Simulation summary

r2SCAN gives NaAlSe2 (space group I-42d) a hole mass (harmonic mean over directions) of 0.639 m_e.
r²SCAN+D3(BJ) predicts that ZrTiSnS6 (space group P3m1) (+2% uniaxial strain along [11-20], other dimensions held) has a lowest optical phonon at the zone centre (negative if imaginary) of 21.75 cm⁻¹.